Simulation summary

indium gallium zinc oxide (InGaZnO₄) in P2/m, substitutional lithium impurity at the zinc site, Ga and Zn ordered in rows, charge +1, spin 1, about C1 symmetry, nucleus: In with 6 O at 2.15 to 2.26 Å, 3.09 Å from the atom with the most spin by PBEsol on HSE06 geometries => C_Q(¹¹⁵In) 195 MHz, local spin population from Voronoi analysis -0.002 electrons
bixbyite In2O3 in Ia-3, Ti on In's site next to interstitial O, charge 0, spin 1/2, on the In site with 6 O at a mean 2.19 Å, about C1 symmetry, nucleus: In with 6 O at 2.12 to 2.27 Å, 2.64 Å from the atom with the most spin by DD-PBE0 on HSE06 geometries (remark: this charge is never the stable one; the sign means little, as η is near 1) => C_Q(¹¹⁵In) 156 MHz